AlMn (Pm$\bar{3}$m, no. 221), +2.4% biaxial strain in the (001) plane, other dimensions held by r²SCAN (remark: doubtful) → energy relative to the unstrained cell 10.15 meV/atom, mean in-plane stress, positive in tension 4.370 GPa